We ran HSE06 + spin-orbit coupling on SrZnBi2 (I4/mmm) and found that its S (undoped, τ ∝ 1/DOS, 300 K) is 29 μV K⁻¹, its S (undoped, τ ∝ 1/DOS, 600 K) is -13 μV K⁻¹ and its S (undoped, τ ∝ 1/DOS, 900 K) is -38 μV K⁻¹. When Cs2KRhC6N6 (P2_1/c) is calculated with HSE, the ε_∞ is 2.31, the refr. index is 1.52, the refractive index anisotropy (Δn) is 0.013, the reflectivity below the band gap is 0.043 and the electronic polarizability volume is 26.0 Å³ per formula unit. We ran r2SCAN+rVV10 on SiAsSe (Pnna) (at 600 K) and found that its lattice contribution to the thermal conductivity along a within one grain of size 100 nm is 2.8 W/(m K), its lattice thermal conductivity along the b axis within a single 100 nm grain is 2.9 W/(m K) and its lattice contribution to the thermal conductivity along c within one grain of size 100 nm is 0.37 W/(m K). We ran r²SCAN on Au2SrGe2 (I4/mmm) and found that its rms atomic displacement of strontium per Cartesian direction at 0 K is 0.044 Å, its rms atomic displacement of gold per Cartesian direction at 0 K is 0.043 Å and its rms atomic displacement of germanium per Cartesian direction at 0 K is 0.046 Å. When NiMn2Ti3P6O24 (R3) is calculated with r2SCAN+U, the rms atomic displacement of nickel per Cartesian direction at 0 K is 0.040 Å, the rms atomic displacement of manganese per Cartesian direction at 0 K is 0.049 Å, the rms atomic displacement of titanium per Cartesian direction at 0 K is 0.038 Å, the rms atomic displacement of phosphorus per Cartesian direction at 0 K is 0.039 Å and the rms atomic displacement of oxygen per Cartesian direction at 0 K is 0.060 Å. We ran r²SCAN on Ca2BiO6As (Cmc2_1) and found that its ε_s is 11.7. When BiGeTe3 (P-31m) (T/K = 600) is calculated with r2SCAN+rVV10, the median mean free path of heat-carrying phonons is 22 nm, the median velocity of the phonons responsible for heat conduction is 1.4 km s⁻¹ and the thermal-conductivity-weighted median phonon lifetime is 13 ps. When electrons in praseodymium oxyselenide (P-3m1) is calculated with HSE, the thermopower at room temperature for a doping level of 1e+18 cm⁻³ is -488 μV K⁻¹, the thermopower at room temperature for a doping level of 1e+19 cm⁻³ is -293 μV K⁻¹, the thermopower at room temperature for a doping level of 1e+20 cm⁻³ is -120 μV K⁻¹ and the thermopower at room temperature for a doping level of 1e+21 cm⁻³ is -30 μV K⁻¹. When ZrCu2Sr2S5 (C2/m) is calculated with r²SCAN, the largest ω_LO among the polar modes is 339 1/cm. When Cd2BiAg3O6 (C2/m) is calculated with r²SCAN, the dω/dP of the highest-frequency phonon is 7.2 cm-1/GPa, the −∂ln ν/∂ln V for the topmost phonon mode is 1.20, the minimum phonon Gruneisen parameter with a low-frequency cutoff of 50 cm-1 is -1.2 and the B is 97 GPa. When double perovskite IrCeSr2O6 is calculated with PBEsol+U, the ε_∞ is 8.95, the ε_ionic is 12.8, the refr. index is 2.99, the refractive index anisotropy (Δn) is 0.330, the reflectivity below the band gap is 0.249 and the electronic polarizability volume is 24.1 Å³ per formula unit. We ran r²SCAN on MoCuO3F2 (P2_1/m) and found that its computed lowest direct bandgap is 1.88 eV. When K2VO8P2 (P4bm) is calculated with r2SCAN+U, the energy above the convex hull is 2 meV per atom and the mass per unit volume is 2.85 g cm⁻³. When electrons in ZrBiAgS4 (Imma) is calculated with r2SCAN + spin-orbit coupling (remark: The undoped crystal's own electrons and holes change the coefficient by 10 μV/K or more up to 10¹⁸ per cm³ at 900 K, and the second set's often at heavier doping and lower temperature too. Those values hang on the gap, and on giving electrons and holes the same relaxation time. r2SCAN usually makes a gap too narrow. HSE06 gives these bands a gap of 1.32 eV), the thermopower at room temperature for a doping level of 1e+18 cm⁻³ is -422 μV K⁻¹, the thermopower at room temperature for a doping level of 1e+19 cm⁻³ is -236 μV K⁻¹, the thermopower at room temperature for a doping level of 1e+20 cm⁻³ is -112 μV K⁻¹ and the thermopower at room temperature for a doping level of 1e+21 cm⁻³ is -24 μV K⁻¹. We ran r2SCAN+U on SrMnSbO6 (P312) (at 600 K) and found that its cubic force at classical thermal amplitudes (% of harmonic) is 27, its Γ_4ph as a percentage of Γ_total for heat-carrying phonons is 9 and its coherences' conductivity κ_C as a percentage of total lattice thermal conductivity is 18. We ran HSE06 + spin-orbit coupling on CdNaSb (Pnma) and found that its relaxation-time-normalized electrical conductivity of the undoped crystal parallel to the a axis at room temperature is 0.00014 ×10¹⁸ per Ω m s, its relaxation-time-normalized electrical conductivity of the undoped crystal parallel to the a axis at 600 K is 0.027 ×10¹⁸ per Ω m s, its relaxation-time-normalized electrical conductivity of the undoped crystal parallel to the a axis at 900 K is 0.22 ×10¹⁸ per Ω m s, its undoped electrical conductivity over relaxation time along the b axis at room temperature is 0.00039 ×10¹⁸ per Ω m s, its undoped electrical conductivity over relaxation time along the b axis at 600 K is 0.083 ×10¹⁸ per Ω m s and its undoped electrical conductivity over relaxation time along the b axis at 900 K is 0.64 ×10¹⁸ per Ω m s.